DFT results

full-Heusler CsK2Sb, (110) slab, t_film = 9.1 Å | LAK (remark: doubtful: it includes the strain energy of another functional's geometry) | surface energy: 0.32 J/m²
Ga4NP2As in P3m1, (11-20) surface, 7.4 Å film | r2SCAN (remark: doubtful: the reference from which the result counts may be unsound) | surface energy: 0.40 J/m²
V5Cu in #65, (010) slab, t_film = 12.0 Å | HISS (remark: doubtful: it includes the strain energy of another functional's geometry) | surface energy: 3.27 J/m²
LiRhSe2 in #164, (10-10) slab, t_film = 6.5 Å | MS2 (remark: doubtful: it includes the strain energy of another functional's geometry) | surface energy: 0.85 J/m²
Fe3As in #194, (0001) slab, t_film = 10.5 Å | r2SCAN+rVV10 (remark: doubtful: it includes the strain energy of another functional's geometry) | surface energy: 1.65 J/m²
Ta2VO6 in C2/m, (010) surface, 7.4 Å film | r2SCAN+rVV10 | surface energy: 1.28 J/m²
HfTaC2 in P4/nmm, (110) surface, 4.5 Å film | MACE-MPA-0 (machine-learned potential) | surface energy: 2.01 J/m²
PtNi5 in P4/mmm, (101) surface, 12.5 Å film | PET-OMat-S (machine-learned potential) | surface energy: 2.13 J/m²
Y3RhPd2Sn3 in #189, (10-10) slab, t_film = 19.5 Å | PBEsol | surface energy: 1.46 J/m²
W3B in #63, (010) slab, t_film = 13.8 Å | PBEsol | surface energy: 3.43 J/m²
La3Au2Si4 in C2/m, (010) surface, 8.5 Å film | PBEsol | surface energy: 1.33 J/m²
Ti2InN in P63/mmc, (10-10) surface, 7.9 Å film | r2SCAN+SOC (remark: doubtful: it includes the strain energy of another functional's geometry) | surface energy: 2.30 J/m²
TiMo11 in #65, (010) slab, t_film = 6.6 Å | HSE06 (remark: doubtful: it includes the strain energy of another functional's geometry) | surface energy: 3.38 J/m²
YIrZn in #63, (100) slab, t_film = 8.3 Å | LDA (remark: doubtful: it includes the strain energy of another functional's geometry) | surface energy: 1.93 J/m²
RuIrCuAl in P4mm, (110) surface, 6.1 Å film | MACE-MPA-0 (machine-learned potential) | surface energy: 2.00 J/m²
Ga2Al2N3P in #160, (11-20) slab, t_film = 8.2 Å | PBEsol | surface energy: 1.02 J/m²
Sc6NiGa5 in #65, (010) slab, t_film = 13.9 Å | PET-OMat-S (machine-learned potential) | surface energy: 1.06 J/m²
Ti2MoAl3 in #65, (100) slab, t_film = 8.1 Å | r2SCAN+SOC (remark: doubtful: it includes the strain energy of another functional's geometry) | surface energy: 1.78 J/m²
NaLiZnO2 in #12, (100) slab, t_film = 15.8 Å | LDA (remark: doubtful: it includes the strain energy of another functional's geometry) | surface energy: 0.58 J/m²
Sr3PdSn3Bi2 in #189, (10-10) slab, t_film = 21.2 Å | BEEF-vdW (remark: doubtful: it includes the strain energy of another functional's geometry) | surface energy: 0.41 J/m²
LaRhPdSbAs in #129, (100) slab, t_film = 4.5 Å | PBEsol | surface energy: 1.01 J/m²
Y3AsS2 in #71, (100) slab, t_film = 5.9 Å | mBEEF (remark: doubtful: it includes the strain energy of another functional's geometry) | surface energy: 1.12 J/m²
InGa2As2Sb in Cm, (010) surface, 8.4 Å film | r2SCAN | surface energy: 0.57 J/m²
NiAlNO in P4/nmm, (101) surface, 15.6 Å film | HSE06 (remark: doubtful: it includes the strain energy of another functional's geometry) | surface energy: 0.39 J/m²